Computed values

r2SCAN predicts that CoSi₂ [Fm-3m, No. 225] (fluorite-type structure, under a constant hydrostatic pressure of 4 GPa, in shear on (001) along [110], other stresses relaxed, stress and strain counted from the hydrostatic state) (remark: the structure may change to another form before the highest stress; past the first instability in r2SCAN) has an interatomic distance of the Si-Si neighbours stretched most by the load at 14.9% strain in shear of 2.864 Å, an interatomic distance of the Si-Si neighbours stretched most by the load at 15.8% strain in shear of 2.881 Å, an interatomic distance of the Si-Si neighbours stretched most by the load at 16.6% strain in shear of 2.896 Å, an interatomic distance of the Si-Si neighbours stretched most by the load at 17.5% strain in shear of 2.906 Å, an interatomic distance of the Si-Si neighbours stretched most by the load at 21% strain in shear of 2.938 Å and an interatomic distance of the Si-Si neighbours stretched most by the load at 24.5% strain in shear of 2.966 Å.

harmonic transition-state theory on rev-vdW-DF2 predicts that the reaction HF* + O* → OH* + F* on Al-terminated θ-CuAl2(001) (remark: this method missed its lab check on barriers; a lower minimum lies just before the saddle) has a base-10 logarithm of the per-site forward rate constant in s⁻¹ at 200 °C and unit coverages of 6.9, a base-10 logarithm of the per-site forward rate constant in s⁻¹ at 300 °C and unit coverages of 7.8 and a base-10 logarithm of the per-site forward rate constant in s⁻¹ at 400 °C and unit coverages of 8.4.

RPBE on rescaled r2SCAN geometries predicts that a free-standing 0.67 nm thick (111) film of Ir [Fm-3m] (3 atomic layers, with 7.8 O atoms/nm² adsorbed in an ordered layer on the top face, 300 K, current along [10-1]) (remark: not checked against measurements; functionals differ widely on its moments) has a width-normalized ballistic conductance of 13.5 G₀/nm, an area-normalized ballistic conductance of 1.55 ×10¹⁵ S/m², a bulk-normalized ballistic conductance per area of 0.780, a σ/σ_bulk in the constant relaxation time approximation with τ = τ_bulk of 0.467 and a fraction of the adsorbate-free film's ballistic conductance along the same lattice direction of 0.749.

transition-state theory on r2SCAN+rVV10 gives the reaction AlCl3 → AlCl2* + Cl* at a full inhibitor layer of (dimethylamino)trimethylsilane (bound by SiMe3(NMe2) → SiC5H14N* + ½ H2; 1.9 per nm²), less one molecule per cell, on bare Ru(0001) (1.57 nm² cell, gas at 10 Pa) (remark: not checked against measurements; an unconfirmed saddle; with estimated vibrations) a log10 of the attempt frequency for reaction from the adsorbed state in s⁻¹ at 250 °C of 13.1 and a log10 of the rate constant from the adsorbed state in s⁻¹ at 250 °C of 12.0.

RPBE gives S substituting for Al at the Σ9 (221)[1-10] symmetric tilt grain boundary in CsCl-type RuAl (1.25 solute atoms per nm²) (remark: not checked against measurements) a minimum E_seg with respect to an equivalent bulk RuAl site (negative if bound) of -0.82 eV.

RPBE predicts that the Σ11 (332)[1-10] symmetric tilt grain boundary in CsCl-type IrAl (remark: not checked against measurements) has a W_sep (work of separation) of 2.91 J m⁻².

ωB97M-V//r2SCAN+rVV10 gives AlMe3 adsorbed on Si0.5Ge0.5(100)-(2×1), with one Cl on each dimer atom (coverage 0.82 per nm², intact) (remark: not checked against measurements; one random arrangement of the alloy; at best metastable, as a reacted form is lower in r2SCAN+rVV10) an energy of adsorption from one-half of an isolated hexamethyldialuminum molecule of 0.03 eV.

r2SCAN gives an O atom (bonded to 1 In and 2 Zn; 3.22 Å from the defect) at an O vacancy holding one H (charge +1; as H on metal; the missing O was bonded to 1 In, 2 Ga and 1 Zn; nearest metals Ga at 1.7 Å, In at 2.5 Å, Ga at 2.6 Å, Zn at 2.7 Å and Ga at 3.4 Å) in amorphous InGaZnO4 of low density (5.53 g/cm³) (remark: such values missed their lab check; a learned potential made the glass) a nuclear quadrupole coupling constant C_Q of ¹⁷O of 5.50 MHz and an electric field gradient asymmetry parameter of 0.27.

PBEsol ΔSCF on r2SCAN+rVV10 geometries predicts that a Cl atom (bonded to Hf; one of 4 alike) of gaseous hafnium tetrachloride (HfCl4) (isolated gas-phase molecule) (remark: its lab check passed, but lacked some of these elements) has a Cl 2p3/2 CEBE (vs. vacuum, calibrated to one measured line) of 206.14 eV and a Cl 2p3/2 binding energy minus that of Cl bonded to H in gaseous HCl of -1.25 eV.

PBEsol predicts that t-ZrO₂:Sr (P42/nmc) with 3.12% Sr on the cation sublattice and 1.56% charge-compensating V_O on the O sublattice (ε_xx = ε_yy = -2% referred to the polar phase's (001) plane, this phase's own lowest-energy orientation, one SQS realization, Zr₃₁SrO₆₃) (remark: the same calculation in r2SCAN+rVV10 missed its lab check) has a relative energy (polar Pca2_1 film = 0) of 12.0 meV per formula unit.

a collision-limit estimate on ωB97M-V//PBE0-D3(BJ) predicts that the gas-phase reaction InCl2(hmds) → InCl2 + hmds (hmds: bis(trimethylsilyl)amido) (remark: not checked against measurements) has a log₁₀ of the upper-bound high-pressure-limit rate coefficient in s⁻¹ at 200 °C of -15.4, a log₁₀ of the upper-bound high-pressure-limit rate coefficient in s⁻¹ at 300 °C of -9.0 and a log₁₀ of the upper-bound high-pressure-limit rate coefficient in s⁻¹ at 400 °C of -4.6.

rev-vdW-DF2 predicts that the reaction Mo(PhEt)2* + O* → Mo(cyclo[C(CHCH3)CHCHCHCHCH])(PhEt)* + OH* on Mo(110) (PhEt: ethylbenzene) has a C–H distance in the transition state, breaking bond of 1.47 Å, a H-O bond length in the transition state (forming bond) of 1.20 Å, an imaginary frequency of the transition state (magnitude, rigid slab) of 1217 1/cm, a net charge on the adsorbate at the saddle point (Bader partitioning) of -1.60 e and a ZPE correction to E_a,fwd of -0.13 eV.